Al(C2H5)3 adsorbed on Al-terminated RuAl(100) precovered with 3.1 (Cp) per nm² (1.61 nm² cell) was studied in rev-vdW-DF2 (remark: this method missed its lab check on clean surfaces; the clean surface's cell may differ in width; it binds differently on the clean surface), where its shift in adsorption energy vs. the clean surface (positive if weaker) equals 0.82 eV. Within r2SCAN, AlSb:Cd (F-43m, N_Cd = 2.7×10²⁰ cm⁻³, 1.56% of Al sites) (non-SOC calculation, ordered array of charge-neutral dopants, undoped r2SCAN+rVV10 cell parameters) (remark: not checked against measurements) is found to have a Fermi level position below the valence band maximum of the undoped host at the same hole concentration with a jellium background of 0.110 eV. A substitutional Y impurity at the Si site in β-Si3N4 in P63/m, No. 176 was studied in r2SCAN with HSE06 band edges (remark: a charge may not be stable; a further charge may be stable; the carriers may be the host's own; this method missed its lab check), where its minimum stable charge q_min equals -3 e. Within PBEsol, the band of the Ge-O stretch of OH bonded to Ge (mixed with the motion of the slab's own bonds; the lower in wavenumber of 2 such; one mode per cell) at the reacting site after the step Ge-O-H* + Hf(NMe2)4 → Ge-O-Hf(NMe2)3* + HNMe2 (earlier: GeCl4 binds at O-H and loses Cl as HCl, then H2O replaces the grafted group's Cl with OH, releasing HCl (three times)) on hydroxylated α-cristobalite SiO2(101) (single silanols, 4.9 OH/nm²) (lateral cell size 1.6 nm²) (remark: not checked against measurements; the product may have lower forms; less sure, as it couples to atoms that were held) is found to have an integrated IR absorption intensity per cell, polarised along the surface normal of 2.5 km/mol.